Relaxed structures from a DFT study of interstitial H near the interface of amorphous HfO2 on amorphous SiO2

They can include metastable forms and reference structures, such as a clean host or a free molecule. Learned potentials proposed many of the starting structures, and made any amorphous part.

A periodic cell (HHf40O150Si35, charge +1), relaxed in r2SCAN:
226
Lattice="11 0 0 0 11 0 0 0 24.3671" pbc="T T T"
O 7.031 3.71 0.076
Hf 8.035 7.371 0.138
Si 7.983 2.389 0.183
Hf 3.31 10.768 0.223
O 1.193 3.278 0.565
O 0.801 8.73 0.573
O 7.011 1.277 0.935
Hf 4.335 7.611 0.895
O 9.298 2.817 1.081
Hf 10.601 4.627 1.144
O 6.245 8.025 1.224
O 1.631 0.269 1.279
O 9.039 8.74 1.391
Hf 10.809 10.399 1.362
O 8.716 5.868 1.512
Hf 7.251 10.096 1.473
O 3.985 0.9 1.871
O 3.428 9.284 1.887
O 9.006 0.156 1.982
Hf 2.226 2.107 2.054
O 0.668 5.877 2.277
O 4.175 3.394 2.509
O 3.446 6.719 2.474
Hf 5.656 1.964 2.686
O 0.167 1.433 2.919
O 5.829 10.802 2.934
O 7.369 3.037 2.977
O 0.195 9.15 3.004
Hf 9.237 1.896 3.095
O 9.814 4.142 3.229
Hf 7.901 4.986 3.208
Hf 1.629 7.65 3.204
O 7.524 9.131 3.296
O 1.543 3.481 3.402
Hf 9.33 8.292 3.385
Hf 3.726 10.467 3.5
Hf 4.001 5.092 3.645
O 5.971 5.529 3.644
O 2.548 1.018 3.918
Hf 0.398 4.994 4.316
O 8.168 0.606 4.359
O 8.335 6.684 4.36
O 10.903 7.103 4.377
O 2.746 8.76 4.489
O 5.362 1.702 4.63
O 2.197 5.993 4.59
Hf 6.677 10.108 4.845
Hf 1.123 1.982 4.979
O 9.999 2.324 5.164
O 4.681 10.181 5.231
O 3.906 3.905 5.316
O 9.253 9.11 5.293
O 7.63 4.427 5.446
O 6.14 8.19 5.495
O 4.466 6.314 5.607
O 0.301 0.164 5.683
Hf 6.53 6.231 5.686
O 1.289 3.874 5.814
O 10.176 5.294 6.008
Hf 9.213 0.336 6.057
Hf 4.109 8.383 6.137
Hf 9.777 7.292 6.17
Hf 4.468 2.225 6.326
O 2.451 1.646 6.609
Hf 9.082 3.62 6.551
Hf 2.769 5.15 6.565
O 7.302 10.658 6.7
O 8.401 1.829 7.149
O 8.032 6.779 7.071
O 0.429 8.042 7.071
Hf 0.836 10.089 7.232
O 2.788 9.714 7.385
O 4.907 0.572 7.53
O 3.14 7.018 7.51
O 5.931 2.893 7.6
O 9.818 10.318 7.757
O 3.434 3.707 7.941
O 0.007 3.017 8.003
O 1.21 5.459 7.972
O 5.025 8.728 7.969
O 5.828 5.781 8.119
Hf 6.813 0.998 8.219
Hf 1.84 2.249 8.489
O 8.807 4.241 8.475
O 0.91 0.458 8.701
Hf 1.533 7.321 8.672
Hf 4.084 10.412 8.916
Hf 7.817 6.021 8.959
Hf 10.808 4.58 9.239
O 9.831 6.498 9.215
Hf 5.116 4.002 9.258
Hf 4.943 7.325 9.359
O 3.347 1.292 9.509
O 8.448 1.123 9.65
O 0.432 8.922 9.575
O 6.132 10.454 9.567
O 3.053 8.473 9.731
Hf 10.104 10.807 9.73
O 6.944 7.579 9.829
O 3.823 5.786 9.97
O 5.972 2.2 10.063
O 6.889 4.62 10.2
O 1.389 3.52 10.266
O 1.078 6.247 10.462
Hf 7.965 2.897 10.61
H 2.647 8.622 10.596
O 9.078 9.266 10.652
O 9.835 3.687 10.898
Hf 10.415 7.658 10.884
O 3.994 3.638 11.028
Hf 7.081 9.362 10.981
O 10.842 0.885 11.157
O 5.115 8.36 11.281
O 3.92 10.583 11.265
Hf 4.195 1.677 11.413
Hf 2.587 5.056 11.468
Hf 0.277 2.606 11.902
O 8.968 6.619 11.857
O 7.325 10.893 12.154
O 2.367 1.882 12.339
Si 4.258 9.351 12.259
O 7.845 2.428 12.471
O 0.411 7.854 12.543
O 5.423 1.552 12.93
O 1.047 4.348 12.965
O 3.482 5.923 13.005
O 7.275 8.202 12.969
O 2.958 8.73 12.988
Si 6.989 1.175 13.073
Si 8.405 7.035 13.294
O 5.27 9.757 13.465
O 0.327 1.926 13.787
Si 1.854 1.439 13.853
O 1.978 10.866 13.997
O 7.721 5.848 14.139
Si 0.088 7.595 14.1
Si 6.213 8.651 14.179
O 9.667 4.165 14.255
O 9.482 7.785 14.25
Si 0.264 4.562 14.429
Si 4.329 6.041 14.374
O 5.376 7.305 14.41
Si 2.316 9.36 14.368
O 7.439 0.878 14.591
O 5.072 4.609 14.59
O 0.461 6.144 14.654
O 2.815 2.18 14.891
O 0.98 8.656 14.911
Si 8.418 4.76 15.133
O 7.107 9.345 15.33
O 3.408 9.303 15.549
O 7.236 3.806 15.73
O 3.48 6.297 15.747
O 0.724 3.886 15.818
Si 7.702 10.83 15.772
Si 5.618 3.908 15.957
O 9.256 10.906 16.247
O 4.97 2.447 16.264
Si 3.417 2.008 16.383
O 9.138 5.469 16.391
O 3.106 0.518 16.893
O 0.339 1.443 16.859
Si 3.378 9.947 17.033
O 6.886 0.264 17.086
Si 0.921 2.959 17.125
O 5.081 4.822 17.204
Si 4.21 6.204 17.203
O 2.526 2.938 17.369
Si 10.04 0.663 17.46
O 5.324 7.351 17.457
O 4.799 9.84 17.702
Si 8.951 5.729 17.969
O 2.379 9.089 17.965
O 9.175 1.816 18.237
O 7.633 6.56 18.216
Si 6.188 10.373 18.218
O 3.096 6.487 18.345
O 0.185 3.482 18.477
O 10.218 6.561 18.506
Si 6.45 7.52 18.611
O 7.021 9.036 18.594
O 10.395 10.581 18.615
O 8.733 4.345 18.76
Si 2.605 7.888 19.041
Si 9.71 3.111 19.066
O 5.965 0.277 19.515
O 1.222 7.623 19.767
Si 10.681 7.239 19.889
O 5.907 7.101 20.083
Si 9.891 10.206 20.114
O 3.661 8.389 20.181
O 9.864 8.598 20.24
O 8.417 10.782 20.433
Si 7.015 0.532 20.696
O 9.683 2.878 20.684
O 7.205 2.119 20.805
O 10.48 6.169 21.1
Si 4.723 7.562 21.088
O 10.903 10.892 21.183
Si 8.364 2.874 21.633
O 3.922 6.299 21.708
O 7.82 4.346 22.011
O 6.334 10.995 22.051
O 5.403 8.51 22.242
Si 0.422 0.343 22.634
O 0.988 1.88 22.595
O 1.029 7.513 22.631
O 5.2 4.24 22.658
Si 10.659 6.587 22.656
O 2.589 4.127 22.78
Si 3.874 5.155 22.87
O 8.541 2.063 23.049
Si 6.131 9.74 23.009
O 1.726 10.296 22.966
Si 6.687 4.645 23.142
O 9.419 7.461 23.146
Si 1.964 2.817 23.507
O 6.767 6.178 23.563
Si 1.588 8.688 23.552
O 10.763 5.341 23.7
O 7.503 9.35 23.786
O 10.438 0.047 23.854
O 3.186 8.629 23.853
O 3.088 1.811 24.117
O 3.931 5.927 24.285
O 5.266 10.262 24.304

A periodic cell (HHf40O150Si35, net moment 1 μB), relaxed in r2SCAN:
226
Lattice="11 0 0 0 11 0 0 0 24.3671" pbc="T T T"
O 7.024 3.646 0.104
Si 8.028 2.355 0.195
Hf 8.005 7.361 0.159
Hf 3.236 10.744 0.303
O 0.803 8.607 0.518
O 1.139 3.292 0.569
O 7.085 1.202 0.923
Hf 4.309 7.589 0.954
O 9.33 2.811 1.09
Hf 10.581 4.678 1.155
O 6.225 8.047 1.277
Hf 10.78 10.209 1.254
O 1.493 0.268 1.359
O 8.688 5.742 1.35
O 9.033 8.674 1.462
Hf 7.325 10.09 1.547
O 3.929 0.861 1.907
O 3.391 9.278 1.912
O 9.153 0.171 2.024
Hf 2.236 2.192 2.098
O 0.499 6.024 2.349
O 4.233 3.304 2.407
O 3.375 6.718 2.507
Hf 5.679 1.908 2.659
O 5.828 10.781 2.908
O 7.417 2.926 2.954
Hf 7.814 4.919 3.047
O 0.198 9.114 3.017
O 0.308 1.828 3.098
Hf 9.299 1.921 3.146
O 1.89 3.887 3.226
O 9.801 4.169 3.239
Hf 1.63 7.656 3.298
O 7.631 9.243 3.39
O 5.884 5.42 3.466
Hf 3.667 10.495 3.545
Hf 3.799 4.948 3.563
Hf 9.365 8.284 3.564
O 2.572 1.122 3.983
O 8.231 6.641 4.079
O 8.238 0.602 4.402
Hf 0.333 5.068 4.35
O 2.72 8.835 4.52
O 5.413 1.696 4.616
O 10.9 7.139 4.62
O 2.155 6.062 4.658
Hf 6.645 10.202 4.872
Hf 1.085 1.966 5.09
O 9.961 2.339 5.243
O 4.655 10.256 5.237
O 3.899 3.933 5.315
O 7.573 4.422 5.322
Hf 6.526 6.296 5.398
O 6.125 8.264 5.36
O 9.287 9 5.494
O 4.508 6.341 5.591
O 0.302 0.161 5.741
O 1.266 3.893 5.731
Hf 9.213 0.331 6.146
O 10.124 5.292 6.101
Hf 4.128 8.411 6.15
Hf 4.463 2.236 6.298
Hf 8.945 3.657 6.527
Hf 9.864 7.285 6.533
Hf 2.768 5.233 6.569
O 2.463 1.69 6.653
O 7.307 10.661 6.73
O 7.886 6.698 6.961
O 8.383 1.835 7.189
O 2.859 9.86 7.295
Hf 0.908 10.103 7.309
O 3.094 7.09 7.424
O 0.488 8.111 7.396
O 4.931 0.632 7.51
O 5.946 2.941 7.562
O 9.853 10.328 7.842
O 3.429 3.751 7.944
O 5.095 8.758 7.91
O 0.013 3.033 8.008
O 1.259 5.481 8.012
Hf 6.78 1.036 8.24
O 5.641 5.783 8.301
Hf 1.847 2.312 8.537
O 8.726 4.236 8.488
O 0.917 0.513 8.749
Hf 7.677 6.042 8.903
O 9.695 6.589 8.916
Hf 4.067 10.421 8.925
Hf 1.767 7.277 9.008
Hf 5.112 3.976 9.199
Hf 10.77 4.64 9.171
Hf 4.846 7.441 9.385
O 3.381 1.344 9.515
O 6.123 10.494 9.572
O 8.438 1.212 9.681
O 3.166 8.688 9.659
O 6.908 7.639 9.784
Hf 10.036 10.96 9.765
O 0.652 9.17 9.895
O 5.981 2.226 10.043
O 3.414 6.097 10.009
O 6.846 4.657 10.235
O 1.371 3.507 10.287
O 0.842 6.057 10.546
O 9.067 9.309 10.518
H 1.339 9.571 10.451
Hf 7.962 2.999 10.612
Hf 10.359 7.629 10.741
O 9.835 3.732 10.879
O 3.99 3.756 10.959
Hf 7.077 9.381 10.951
O 10.88 0.894 11.238
O 5.116 8.404 11.295
O 3.93 10.684 11.312
Hf 4.194 1.756 11.409
Hf 2.502 5.077 11.506
O 8.878 6.566 11.696
Hf 0.249 2.66 11.912
Si 4.201 9.383 12.228
O 7.348 10.898 12.159
O 2.386 1.988 12.365
O 0.356 7.801 12.435
O 7.891 2.448 12.465
O 5.459 1.616 12.899
O 7.24 8.185 12.896
Si 7.016 1.201 13.049
O 1.01 4.369 13.021
O 2.906 8.761 12.971
O 3.439 5.925 13.054
Si 8.351 6.98 13.148
O 5.223 9.752 13.464
O 0.329 1.964 13.809
Si 1.858 1.498 13.858
O 7.668 5.787 13.995
Si 0.042 7.596 13.994
O 2.022 10.927 13.99
O 9.428 7.706 14.12
Si 6.202 8.652 14.123
O 9.663 4.209 14.347
Si 2.256 9.394 14.333
Si 4.318 6.052 14.394
O 5.384 7.302 14.408
Si 0.257 4.612 14.484
O 7.438 0.906 14.58
O 5.048 4.61 14.616
O 0.463 6.2 14.672
O 0.862 8.738 14.782
O 2.808 2.219 14.925
Si 8.359 4.823 15.11
O 7.129 9.346 15.256
O 3.289 9.267 15.565
O 7.226 3.824 15.726
Si 7.706 10.824 15.726
O 3.519 6.32 15.799
O 0.725 3.947 15.883
Si 5.612 3.899 15.967
O 9.261 10.902 16.208
O 4.985 2.43 16.271
Si 3.43 2.003 16.398
O 8.937 5.684 16.353
O 0.349 1.448 16.829
O 3.143 0.508 16.904
Si 3.365 9.928 17.034
O 6.888 0.224 17.052
Si 0.938 2.955 17.142
O 5.08 4.783 17.238
Si 4.28 6.207 17.233
Si 10.057 0.644 17.42
O 2.541 2.921 17.398
O 5.479 7.273 17.454
O 4.816 9.765 17.645
Si 8.951 5.746 17.961
O 2.388 9.121 18.036
O 9.191 1.767 18.235
Si 6.186 10.342 18.185
O 3.203 6.545 18.393
O 0.215 3.426 18.517
O 10.292 6.486 18.462
O 7.738 6.57 18.541
O 8.756 4.284 18.599
O 7.033 9.033 18.619
O 10.431 10.549 18.558
Si 6.489 7.511 18.695
Si 9.712 3.082 19.04
Si 2.626 7.907 19.093
O 5.972 0.264 19.477
O 1.235 7.56 19.761
Si 10.687 7.197 19.855
O 5.841 7.125 20.126
Si 9.92 10.182 20.057
O 9.877 8.572 20.166
O 3.615 8.416 20.289
O 8.454 10.781 20.378
Si 7.035 0.495 20.66
O 9.643 2.913 20.662
O 7.2 2.084 20.808
O 10.429 6.16 21.083
O 10.947 10.856 21.125
Si 4.687 7.564 21.167
Si 8.342 2.865 21.634
O 3.901 6.283 21.771
O 7.77 4.322 22.032
O 6.377 10.928 22.007
O 5.408 8.479 22.313
O 0.999 7.523 22.545
Si 0.416 0.289 22.603
O 0.958 1.836 22.613
Si 10.629 6.592 22.638
O 5.17 4.207 22.716
O 2.566 4.092 22.804
Si 3.844 5.127 22.925
O 8.57 2.061 23.045
Si 6.104 9.753 23.046
O 1.727 10.261 22.975
O 9.381 7.455 23.145
Si 6.659 4.609 23.191
Si 1.91 2.795 23.54
Si 1.609 8.633 23.508
O 6.728 6.142 23.617
O 10.795 5.369 23.693
O 10.39 10.927 23.769
O 3.185 8.57 23.869
O 7.465 9.37 23.858
O 3.015 1.797 24.192
O 5.168 10.332 24.241
O 3.9 5.891 24.345

A periodic cell (HHf40O150Si35, net moment 1 μB), relaxed in r2SCAN:
226
Lattice="11 0 0 0 11 0 0 0 24.3671" pbc="T T T"
O 7.042 3.65 0.07
Si 8.026 2.352 0.178
Hf 8.029 7.341 0.152
Hf 3.273 10.73 0.263
O 0.796 8.626 0.474
O 1.197 3.28 0.574
O 7.079 1.214 0.925
Hf 4.329 7.581 0.933
O 9.334 2.789 1.067
Hf 10.588 4.635 1.143
O 6.246 8.015 1.249
Hf 10.801 10.239 1.233
O 1.544 0.253 1.293
O 8.709 5.804 1.448
O 9.049 8.697 1.412
Hf 7.307 10.076 1.509
O 3.963 0.851 1.878
O 3.399 9.255 1.882
O 9.132 0.142 1.997
Hf 2.261 2.126 2.079
O 0.658 5.875 2.275
O 4.291 3.326 2.417
O 3.437 6.678 2.496
Hf 5.711 1.907 2.659
O 5.83 10.763 2.9
O 0.281 1.755 2.995
O 7.418 2.985 2.952
O 0.239 9.1 2.961
Hf 9.293 1.914 3.106
O 9.827 4.14 3.215
Hf 7.893 4.956 3.183
Hf 1.641 7.588 3.257
O 7.59 9.178 3.339
O 1.945 3.696 3.39
Hf 9.379 8.312 3.46
Hf 3.678 10.46 3.518
Hf 3.915 4.955 3.599
O 5.948 5.465 3.586
O 2.545 1.031 3.925
O 8.192 0.597 4.347
Hf 0.472 4.92 4.315
O 8.326 6.679 4.292
O 10.895 7.079 4.421
O 2.737 8.781 4.495
O 5.429 1.673 4.614
O 2.222 6.024 4.656
Hf 6.656 10.166 4.845
Hf 1.099 2.062 4.99
O 9.924 2.273 5.221
O 4.66 10.229 5.232
O 4.017 3.956 5.361
O 7.621 4.43 5.395
O 6.158 8.238 5.422
O 9.354 9.089 5.372
Hf 6.531 6.268 5.571
O 4.504 6.379 5.603
O 0.313 0.199 5.75
O 1.42 3.874 5.925
Hf 9.208 0.376 6.076
O 10.214 5.232 6.052
Hf 4.132 8.406 6.127
Hf 9.844 7.227 6.216
Hf 4.516 2.217 6.301
Hf 9.026 3.63 6.546
O 2.524 1.665 6.606
Hf 2.813 5.237 6.569
O 7.299 10.675 6.699
O 8.022 6.751 7.019
O 0.47 7.998 7.135
O 8.378 1.838 7.199
Hf 0.78 10.005 7.233
O 2.738 9.78 7.385
O 3.16 7.083 7.486
O 4.905 0.601 7.556
O 5.951 2.914 7.605
O 9.829 10.419 7.821
O 5.082 8.784 7.897
O 0.003 3.01 8.037
O 3.481 3.757 7.968
O 1.294 5.493 8.077
O 5.79 5.783 8.146
Hf 6.779 1.005 8.241
Hf 1.917 2.447 8.358
O 8.785 4.257 8.479
O 0.921 0.473 8.805
Hf 1.684 7.406 8.843
Hf 7.773 6.053 8.925
Hf 4.054 10.355 8.931
Hf 10.803 4.631 9.22
O 9.777 6.512 9.235
Hf 5.129 4.045 9.255
Hf 4.889 7.383 9.329
H 1.519 0.285 9.549
O 3.216 1.267 9.49
O 0.41 8.953 9.576
O 6.109 10.463 9.611
O 8.409 1.151 9.701
O 3.177 8.528 9.679
O 6.931 7.622 9.803
Hf 9.97 10.82 9.795
O 3.743 5.838 9.947
O 5.944 2.22 10.057
O 6.886 4.662 10.228
O 1.39 3.576 10.274
O 1.038 6.295 10.539
Hf 7.955 2.955 10.614
O 9.017 9.261 10.672
O 9.837 3.691 10.891
Hf 10.393 7.679 10.897
O 3.987 3.661 11.009
Hf 7.009 9.35 11.028
O 10.88 0.86 11.151
O 3.889 10.593 11.247
O 5.103 8.32 11.294
Hf 4.182 1.684 11.364
Hf 2.57 5.079 11.454
Hf 0.292 2.615 11.862
O 8.979 6.638 11.924
Si 4.156 9.307 12.192
O 7.353 10.901 12.181
O 2.369 1.883 12.33
O 7.805 2.463 12.469
O 0.311 7.992 12.584
O 5.394 1.551 12.892
O 1.021 4.349 12.951
O 3.46 5.915 13.017
O 7.245 8.203 12.999
O 2.905 8.705 13.011
Si 6.962 1.194 13.056
Si 8.386 7.057 13.345
O 5.206 9.74 13.39
Si 1.836 1.435 13.833
O 0.316 1.935 13.756
O 1.939 10.861 14.001
Si 0.037 7.645 14.128
O 9.637 4.161 14.246
O 7.694 5.859 14.174
Si 6.141 8.673 14.16
O 9.433 7.811 14.336
Si 0.231 4.578 14.397
Si 4.301 6.042 14.38
O 5.335 7.315 14.428
Si 2.291 9.359 14.38
O 7.371 0.932 14.598
O 5.054 4.614 14.601
O 0.415 6.164 14.603
O 2.792 2.164 14.889
O 0.969 8.653 14.968
Si 8.396 4.749 15.135
O 7.016 9.395 15.314
O 3.398 9.325 15.557
O 7.213 3.797 15.738
O 0.71 3.915 15.79
O 3.449 6.285 15.757
Si 7.64 10.865 15.757
Si 5.597 3.907 15.963
O 9.202 10.933 16.214
O 4.938 2.451 16.273
Si 3.385 2.006 16.382
O 9.136 5.429 16.398
O 0.297 1.468 16.82
O 3.076 0.524 16.921
Si 3.359 9.951 17.047
O 6.854 0.283 17.097
Si 0.888 2.98 17.091
O 5.072 4.825 17.214
Si 4.19 6.2 17.205
Si 10.003 0.68 17.422
O 2.49 2.948 17.355
O 5.29 7.364 17.451
O 4.773 9.857 17.736
Si 8.925 5.723 17.964
O 2.372 9.077 17.977
O 9.149 1.826 18.223
O 7.601 6.558 18.172
Si 6.174 10.378 18.227
O 0.151 3.503 18.444
O 3.085 6.47 18.358
O 10.184 6.567 18.493
Si 6.428 7.521 18.593
O 7.009 9.034 18.579
O 10.374 10.585 18.561
O 8.701 4.353 18.78
Si 2.594 7.872 19.05
Si 9.688 3.119 19.054
O 5.974 0.266 19.539
O 1.202 7.597 19.751
Si 10.656 7.235 19.878
O 5.895 7.092 20.064
Si 9.91 10.216 20.074
O 3.641 8.362 20.203
O 9.863 8.61 20.214
O 8.447 10.799 20.423
Si 7.037 0.526 20.708
O 9.691 2.874 20.669
O 7.216 2.115 20.809
O 10.426 6.167 21.081
Si 4.727 7.545 21.096
O 10.967 10.896 21.105
Si 8.382 2.865 21.634
O 3.945 6.275 21.724
O 7.833 4.331 22.022
O 6.38 10.982 22.066
O 5.429 8.503 22.222
O 1.038 7.477 22.544
Si 0.447 0.306 22.585
O 0.996 1.849 22.604
Si 10.65 6.569 22.641
O 5.21 4.208 22.666
O 2.604 4.093 22.787
Si 3.885 5.126 22.887
O 1.747 10.254 22.931
O 8.579 2.043 23.036
Si 6.128 9.733 23.024
Si 6.695 4.61 23.156
O 9.422 7.45 23.159
Si 1.96 2.795 23.53
Si 1.623 8.628 23.479
O 6.764 6.143 23.576
O 10.78 5.324 23.673
O 3.201 8.57 23.84
O 7.491 9.336 23.818
O 10.419 10.953 23.75
O 3.071 1.782 24.148
O 3.943 5.896 24.301
O 5.219 10.263 24.27

A periodic cell (HHf40O150Si35, charge -1), relaxed in r2SCAN:
226
Lattice="11 0 0 0 11 0 0 0 24.3671" pbc="T T T"
O 7.019 3.635 0.093
Si 8.029 2.349 0.194
Hf 7.991 7.353 0.178
Hf 3.232 10.756 0.31
O 0.802 8.605 0.521
O 1.124 3.29 0.564
O 7.089 1.193 0.912
Hf 4.294 7.593 0.959
O 9.329 2.803 1.088
Hf 10.567 4.675 1.156
O 6.211 8.047 1.27
Hf 10.777 10.206 1.258
O 1.476 0.279 1.351
O 8.672 5.735 1.358
O 9.025 8.671 1.465
Hf 7.329 10.098 1.557
O 3.919 0.87 1.911
O 3.407 9.297 1.895
O 9.156 0.171 2.03
Hf 2.229 2.209 2.117
O 0.475 6.03 2.334
O 4.233 3.305 2.414
O 3.36 6.733 2.507
Hf 5.671 1.912 2.682
O 5.824 10.785 2.909
O 7.419 2.913 2.956
O 0.184 9.119 3.019
O 0.312 1.84 3.122
Hf 7.81 4.911 3.079
Hf 9.296 1.913 3.168
O 1.898 3.934 3.171
O 9.799 4.154 3.236
Hf 1.602 7.648 3.308
O 7.616 9.236 3.387
O 5.883 5.407 3.466
Hf 3.66 10.497 3.55
Hf 3.793 4.959 3.568
Hf 9.353 8.283 3.58
O 2.557 1.121 3.985
O 8.22 6.642 4.089
Hf 0.327 5.051 4.343
O 8.236 0.587 4.409
O 2.709 8.841 4.495
O 5.396 1.704 4.627
O 2.136 6.057 4.649
O 10.888 7.13 4.609
Hf 6.636 10.189 4.883
Hf 1.067 1.905 5.136
O 4.647 10.249 5.237
O 9.955 2.305 5.256
O 3.884 3.933 5.304
O 7.599 4.413 5.322
Hf 6.516 6.285 5.426
O 6.118 8.251 5.356
O 9.269 9.007 5.494
O 4.495 6.335 5.557
O 1.256 3.858 5.693
O 0.305 0.113 5.814
O 10.134 5.279 6.108
Hf 4.106 8.396 6.141
Hf 9.211 0.29 6.164
Hf 4.457 2.263 6.328
Hf 9.852 7.268 6.545
Hf 8.964 3.637 6.557
Hf 2.741 5.229 6.562
O 2.466 1.694 6.665
O 7.289 10.657 6.734
O 7.876 6.703 6.96
O 8.385 1.816 7.195
O 3.01 7.099 7.335
O 2.843 9.869 7.316
O 0.456 8.068 7.41
Hf 0.886 10.04 7.415
O 4.929 0.647 7.508
O 5.955 2.963 7.572
O 3.445 3.738 7.932
O 5.07 8.722 7.893
O 9.807 10.307 7.877
O 10.986 3.044 7.992
O 1.289 5.424 8.046
Hf 6.771 1.055 8.244
O 5.662 5.806 8.269
Hf 1.83 2.317 8.545
O 8.706 4.234 8.511
O 0.853 0.559 8.768
Hf 7.67 6.052 8.906
O 9.686 6.599 8.859
Hf 4.084 10.404 8.922
Hf 1.833 7.237 9.057
Hf 5.094 4.024 9.208
Hf 10.763 4.658 9.177
Hf 4.861 7.462 9.434
O 3.349 1.309 9.518
O 6.146 10.495 9.557
O 8.421 1.249 9.698
O 3.176 8.702 9.704
Hf 10.007 0 9.784
O 6.927 7.66 9.788
O 0.681 9.199 9.798
O 5.964 2.245 10.043
O 3.501 6.042 9.987
O 1.365 3.48 10.287
O 6.823 4.69 10.255
H 1.351 9.629 10.356
O 9.083 9.328 10.528
Hf 7.946 3.034 10.623
O 0.807 5.99 10.592
Hf 10.407 7.633 10.661
O 9.835 3.712 10.889
Hf 7.1 9.393 10.942
O 3.972 3.741 10.951
O 10.86 0.872 11.291
O 5.143 8.396 11.339
O 3.978 10.685 11.329
Hf 4.196 1.759 11.393
Hf 2.484 5.102 11.483
O 8.895 6.552 11.639
Hf 0.258 2.651 11.916
O 7.339 10.914 12.159
Si 4.232 9.394 12.251
O 2.386 1.959 12.368
O 0.388 7.82 12.384
O 7.867 2.471 12.477
O 5.443 1.627 12.911
O 7.268 8.187 12.878
Si 7 1.215 13.049
O 1.02 4.34 13.045
O 3.433 5.951 13.047
O 2.93 8.779 12.989
Si 8.378 6.969 13.086
O 5.245 9.753 13.5
O 0.333 1.957 13.827
Si 1.863 1.501 13.865
O 7.686 5.784 13.946
Si 0.068 7.595 13.937
O 2.046 10.937 14.045
O 9.455 7.686 14.066
Si 6.239 8.64 14.112
Si 2.265 9.395 14.345
O 9.677 4.222 14.394
Si 4.324 6.063 14.373
O 5.416 7.292 14.399
Si 0.275 4.616 14.492
O 7.435 0.907 14.58
O 5.043 4.616 14.604
O 0.488 6.208 14.646
O 0.861 8.737 14.755
O 2.809 2.236 14.933
Si 8.356 4.856 15.101
O 7.171 9.328 15.248
O 3.277 9.246 15.596
O 7.229 3.85 15.718
Si 7.712 10.818 15.714
O 3.542 6.342 15.789
O 0.741 3.972 15.908
Si 5.614 3.91 15.951
O 9.263 10.912 16.21
O 5.001 2.436 16.262
O 8.876 5.759 16.347
Si 3.447 2.009 16.394
O 0.361 1.455 16.827
O 3.189 0.51 16.907
O 6.871 0.2 17.034
Si 3.367 9.928 17.05
Si 0.957 2.959 17.147
O 5.073 4.781 17.229
Si 4.311 6.224 17.215
Si 10.069 0.649 17.414
O 2.558 2.913 17.409
O 5.549 7.248 17.43
O 4.811 9.723 17.676
Si 8.951 5.762 17.953
O 2.373 9.156 18.067
O 9.203 1.763 18.238
Si 6.189 10.323 18.18
O 10.306 6.482 18.448
O 3.247 6.593 18.38
O 0.235 3.416 18.531
O 8.777 4.277 18.541
O 10.453 10.552 18.547
O 7.769 6.563 18.633
O 7.052 9.026 18.619
Si 6.509 7.503 18.706
Si 9.722 3.085 19.03
Si 2.632 7.926 19.101
O 5.984 0.258 19.463
Si 10.696 7.189 19.848
O 1.25 7.522 19.756
Si 9.938 10.185 20.045
O 5.813 7.135 20.116
O 9.902 8.575 20.151
O 3.599 8.434 20.315
O 8.469 10.78 20.356
Si 7.048 0.488 20.646
O 9.635 2.937 20.652
O 7.207 2.078 20.796
O 10.416 6.163 21.08
O 10.954 10.862 21.119
Si 4.676 7.57 21.176
Si 8.337 2.869 21.63
O 3.892 6.284 21.772
O 7.75 4.321 22.02
O 6.398 10.912 21.989
O 5.415 8.475 22.314
O 0.974 7.534 22.543
Si 0.411 0.286 22.606
O 0.951 1.834 22.613
Si 10.607 6.597 22.639
O 5.157 4.206 22.714
O 2.553 4.093 22.8
Si 3.833 5.126 22.929
O 8.573 2.067 23.037
Si 6.105 9.755 23.044
O 1.721 10.26 22.974
O 9.354 7.452 23.143
Si 6.649 4.605 23.191
Si 1.901 2.795 23.544
Si 1.603 8.633 23.509
O 6.72 6.137 23.617
O 10.777 5.37 23.688
O 10.379 10.914 23.762
O 3.179 8.561 23.858
O 7.456 9.374 23.868
O 3.014 1.804 24.185
O 5.149 10.356 24.205
O 3.888 5.888 24.347
